Computed values

crystal  space group  theory  V/N [Å³ per atom]
triclinic Ni9Ga  P-1  DFT-PBE  11.1
tetragonal Gd3Pd2Au7  P4/mmm  DFT-r2SCAN  19.8
hexagonal Li5Nb3O6F3  P-62m  DFT-r2SCAN  10.0
triclinic RbTlSn2F6  P1  r²SCAN+rVV10  19.2